Computed values

Task: estimate the ωB97M-V//ωB97X-D3(BJ) result for gaseous Cu(CO)3 (name: tricarbonylcopper) (remark: not checked against measurements).
Answer: vertical ionization energy 6.04 eV, adiabatic ionization energy 5.84 eV, vertical electron affinity 0.66 eV, adiabatic electron affinity 0.76 eV and anion vertical detachment energy 0.86 eV

Task: estimate the TASK on r²SCAN+rVV10 geometries result for the TiN/o-Hf0.5Zr0.5O2/TiN stack in short circuit ((001)-oriented Pca2_1 film, Ti-terminated (111) electrodes) (8 cation planes thick, ordered alloy, rock-salt TiN strained to fit the film, abrupt single-domain model, polarization counted from cubic fluorite, with 1 O added for each outermost cation at its top interface) (remark: not checked against measurements; a band edge is near the Fermi level in r2SCAN+rVV10, so carriers may spill into the film).
Answer: difference between the polarities in the two interfaces' mean electron barrier (polarized up minus down) -0.47 eV

Q: What does r²SCAN+rVV10 give for CHF3 adsorbed on dried amorphous SiO2, with strained, exposed Si and 1.4 free OH per nm² (coverage 0.69 per nm², intact) (remark: one small patch, and a learned potential made the glass; the surface is metastable, as it has a lower form)?
A: The shortest hydrogen bond (O-H···F, from the surface's H to the acceptor) is 2.01 Å, the largest change in C-F bond length on adsorption is 0.017 Å and the largest change in C-H bond length on adsorption is -0.001 Å.

Q: What does PBEsol on rescaled r²SCAN geometries give for a free-standing (100) nanofilm (thickness 0.47 nm) of Mo [Im-3m] (3 atomic layers thick, [001] transport direction, T = 300 K) (remark: not checked against measurements)?
A: The ballistic conductance per width is 10.5 G₀/nm, the ballistic conductance per cross-sectional area is 1.74 ×10¹⁵ S/m², the ratio to the bulk's ballistic conductance per area is 1.32, the ratio to the bulk's conductivity (at the same constant relaxation time) is 0.777 and the share of the ballistic conductance in the majority spin channel is 61 %.

Task: estimate the DD-r²SCAN result for O on N's site next to a vacancy of N in wurtzite AlN [P63mc] (in its lowest form at each charge) (remark: not checked against measurements).
Answer: lowest principal value of the elastic dipole (positive if it expands the crystal) (charge 0) -6.8 eV, middle principal value of the elastic dipole (positive if it expands the crystal) (charge 0) -3.9 eV and highest principal value of the elastic dipole (positive if it expands the crystal) (charge 0) 9.3 eV

Q: What does scalar-relativistic PBE0 give for an isolated neutral Li–Sr atom pair (spin-polarized (unrestricted), lowest state found) (remark: unlike r2SCAN's)?
A: The net number of unpaired spins (1.4 Å apart) is 1, the net number of unpaired spins (1.5 Å apart) is 1 and the net number of unpaired spins (1.6 Å apart) is 1.

Task: estimate the r²SCAN ΔSCF on r²SCAN+rVV10 geometries result for an F atom (bonded to N; one of 3 alike) of intact adsorbed NF3 on O-precovered Ru(0001) (0.25 ML, hcp sites, 2×2) (surface concentration Γ = 0.99 nm⁻²) (remark: its lab check passed, but had no case like this; at best metastable, as a reacted form is lower).
Answer: core-level F 1s binding energy (from the Fermi level, calibrated to one measured line) 686.21 eV

Q: What does ωB97M-V/SMD//B3LYP-D4 give for the aqueous cleavage of the Si-C bond of Si(OH)3-CH3 (a cluster model of a low-k organosilicate) by water (3 further explicit waters, in pure water, associative path) (remark: this method missed its lab check)?
A: The Gibbs energy of the reactant complex relative to the separated reactants (25 °C) is 12.2 kJ/mol, the Gibbs energy of the intermediate relative to the separated reactants (adduct, 25 °C) is 114.9 kJ/mol, the Gibbs energy of the second transition state relative to the separated reactants (Si-C breaks and H transfer, 25 °C) is 207.9 kJ/mol and the Gibbs energy of the product complex relative to the separated reactants (25 °C) is -75.2 kJ/mol.

Task: estimate the LAK on r²SCAN geometries result for an H atom (neighbours Zn at 1.74 Å (which has 4 O), In at 2.12 Å (4 O); nearest O at 2.25 and 2.40 Å; H at 2.13 Å) with the most spin in its sphere at an O vacancy holding two H (charge +1; as two H on metals; the missing O was bonded to 2 In, 1 Ga and 1 Zn; nearest metals In at 2.1 Å, Zn at 2.2 Å, Ga at 2.3 Å, In at 2.7 Å and Zn at 3.1 Å) in amorphous InGaZnO4 (remark: a learned potential made the glass; the structure isn't a minimum in HSE06; this form is never the stable one in HSE06).
Answer: isotropic ¹H hyperfine coupling 854 MHz, principal ¹H hyperfine value (smallest in size) 851 MHz, principal ¹H hyperfine value (middle in size) 853 MHz and principal ¹H hyperfine value (largest in size) 858 MHz

Q: What does r²SCAN+rVV10 give for a C atom (in C6H10; bonded to 2 H and 2 C; one of 2 alike) of reacted 3-hexyne (inserted into a surface Si-Si bond) on Si(100)-(2×1):H,OH with one of each on every dimer and all OH along the same edge of the row (surface concentration Γ = 0.85 nm⁻²) (remark: other products may be lower)?
A: The shortest bond length C-H is 1.09 Å, the longest bond length C-H is 1.10 Å, the shortest bond length C-C is 1.52 Å, the longest bond length C-C is 1.53 Å and the height above the adsorbate-free surface's top heavy atom is 1.4 Å.

Task: estimate the HSE06 on r²SCAN geometries result for the γ-line for a rigid shift of 1/3[-12-10] on the (10-10) plane of GaN (gallium nitride) [P63mc] (interlayer gap 1.79 Å at the cut, pre-compressed by 3% along the slip-plane normal, stress held constant and its work counted) (remark: not checked against measurements).
Answer: unstable stacking fault energy (relaxed only along the normal) 2796 mJ/m²

Task: estimate the r2SCAN result for tetragonal SnO2 (P42/mnm) with 6.25% of the Sn atoms replaced by As (1.7×10²¹ cm⁻³) (regularly spaced neutral dopants, constrained to the pristine r2SCAN cell, no SO coupling) (remark: not checked against measurements; the Fermi level is uncertain).
Answer: Fermi level above the conduction band edge 1.397 eV

Q: What does r²SCAN+rVV10//rev-vdW-DF2 give for Al(N(CH3)2)3* + CuCl* → Al(N(CH3)2)3Cl* + Cu* on the Al-terminated θ-CuAl2(001) surface (remark: the same calculation in rev-vdW-DF2 missed its lab check; the surface itself rearranges)?
A: The activation barrier from the separately adsorbed reactants is 0.77 eV.

Q: What does optB88-vdW on rev-vdW-DF2 geometries give for an ordered monolayer of the thiol C8H18S (R-SH → RS* + ½ H2, R = octyl) on bare Ta(110) surface (remark: not checked against measurements; a small difference, which magnifies errors)?
A: The reaction energy per added molecule (on going from 3.72 to 4.35 per nm², negative if favourable) is -3.5 eV and the reaction energy per added molecule (on going from 4.35 to 5.21 per nm², negative if favourable) is -2.5 eV.

Task: estimate the PBE0-D3(BJ)//ωB97X-D3(BJ) result for the gas-phase dissociative ionization e⁻ + SnEt2Cl2 → SnEt2Cl⁺ + Cl + 2 e⁻ (remark: not checked against measurements).
Answer: thermochemical threshold energy at 0 K 10.74 eV

Task: estimate the optB88-vdW//r²SCAN+rVV10 result for MoOCl4 adsorbed on a full inhibitor layer of (dimethylamino)trimethylsilane (bound by SiMe3(NMe2) + H* → SiC3H9* + C2H7N; 2.7 per nm²), less one molecule per cell, on amorphous Al2O3 with 7.2 OH per nm² (1.11 nm² cell) (remark: not checked against measurements; one patch of a glass that a learned potential made; the slab has a lower form).
Answer: molecular adsorption energy (negative if bound) -1.02 eV

Task: estimate the r²SCAN ΔSCF result for an O atom (bonded to 4 Hf at 2.06 to 2.56 Å; 3.8 Å into the amorphous HfO2 from the electrode's outer plane) in a stack of TaN(001)/amorphous HfO2/TaN(001) with an excess of 4.8 O atoms nm⁻² (remark: atoms' shifts narrowly missed their lab check; one small model of the interface; the stack has a lower, rebuilt form; the shift's zero is unsure by a few tenths of an eV).
Answer: core-level O 1s binding-energy shift (relative to the mean line 3 to 5.5 Å from the metal in the amorphous HfO2) 0.34 eV

Q: What does r²SCAN+rVV10//rev-vdW-DF2 give for SiH4 on W(110) (remark: the same calculation in rev-vdW-DF2 missed its lab check)?
A: The adsorption energy (negative if bound) is -3.17 eV.

Q: What does HSE06 on r²SCAN geometries give for an O atom (bonded to 2 In and 1 Ga at 1.85 to 2.22 Å) in amorphous phase of In-Ga-Zn-O with 3:1:2 cation stoichiometry (sample 7, generated by quenching, no defect introduced) (remark: such values missed their lab check; a learned potential made the glass)?
A: The quadrupole coupling C_Q of ¹⁷O is 5.08 MHz.

Task: estimate the ωB97M(2)//PBE0-D3(BJ) result for the gas-phase reaction Nb(N(CH3)2)5 → Nb(CH3NCH2)(N(CH3)2)3 + HN(CH3)2 (remark: not checked against measurements).
Answer: reaction enthalpy at 298 K 81.4 kJ/mol

Q: What does ωB97M-V//ωB97X-D3(BJ) give for the appearance of Br⁺ from gaseous SeO2Br under electron impact (co-products: SeO2 + 2 e⁻) (remark: not checked against measurements)?
A: The thermochemical threshold energy at 0 K is 11.79 eV.

Q: What does LDA give for monoclinic (P21/c) ZrO2 with Se on 6.25% of the anion sites (fully relaxed Zr32O60Se4 supercell) (remark: not checked against measurements)?
A: The mean optical permittivity is 6.21.

Task: estimate the scalar-relativistic PBE0 result for an isolated neutral He–Al atom pair (lowest state found, E(AB) − E(A) − E(B)) (remark: not checked against measurements).
Answer: interaction energy (0.25 Å apart) 429.8 eV, interaction energy (0.3 Å apart) 301.6 eV, interaction energy (0.35 Å apart) 224.4 eV, interaction energy (0.4 Å apart) 173.7 eV, interaction energy (0.45 Å apart) 136.5 eV and interaction energy (0.5 Å apart) 107.5 eV

Q: What does ωB97X-D3(BJ) give for gaseous As(SiH3)2 (name: bis(silyl)arsenic)?
A: The zero-point energy is 1.387 eV.